First-principles data

formula	symmetry	theory	surface energy γ [J/m2]
(010)-oriented HfTi₂AlN surface	Cmcm	r²SCAN	2.3
(11-23)-oriented BiSc₃(BO₃)₄ surface	R3	r²SCAN	1.1